{"formula": "ordered Ge0.5Si2.5N4", "sg": "Pm", "case": "[100] axis strained by +1.6%, remaining dimensions unchanged", "xc": "CHGNet 0.3.0 (machine-learned potential)", "strain-induced change in total energy [meV atom⁻¹]": 2.405, "σ (uniaxial, tension positive) [GPa]": 4.364}
{"formula": "RuRh3Co2", "sg": "C2/m", "case": "ε_biax = -1.2% in the (001) plane", "xc": "SevenNet-l3i5 (machine-learned potential)", "atomic volume [Å3/atom]": 13.0}